Within transition-state theory on optB88-vdW//r2SCAN+rVV10 (no better than guessing on published processes), the initial uptake of HfCl4 after the inhibitor 3-hexyne (100 Pa; a full layer wherever it stays) on bare Cu(111) versus amorphous TiO2 with 4.1 OH per nm² (precursor at 10 Pa) (remark: r2SCAN+rVV10 missed its lab check on sticking probabilities; first steps on ideal surfaces, not a film's selectivity; one patch of a glass that a learned potential made; the limits are for a further step that takes 1 s or no time; this approach missed its lab check on selectivity; uptake on Cu(111) is rough; uptake on TiO2 is rough) is found to have a lower limit of log10 r$_{uptake}$(Cu(111)) − log10 r$_{uptake}$(TiO$_2$) at 150 °C of -8.1, a lower limit of log10 r$_{uptake}$(Cu(111)) − log10 r$_{uptake}$(TiO$_2$) at 250 °C of -9.6, a lower limit of log10 r$_{uptake}$(Cu(111)) − log10 r$_{uptake}$(TiO$_2$) at 350 °C of -10.6, an upper limit of log10(R_Cu(111)/R_TiO$_2$) for uptake at 150 °C of 0.0, an upper limit of log10(R_Cu(111)/R_TiO$_2$) for uptake at 250 °C of 0.0 and an upper limit of log10(R_Cu(111)/R_TiO$_2$) for uptake at 350 °C of 0.0.